Ga3Ta2Zr3 (P6_3/mcm) by r²SCAN => ωp 2.55 eV, r.m.s. Fermi speed 3.45 ×10⁵ m/s, product of resistivity and mean free path 29.0 ×10⁻¹⁶ Ω m², minimum plasma frequency 2.22 eV, ωp,max 3.09 eV, ρλ along the most favorable axis 23.3 ×10⁻¹⁶ Ω m²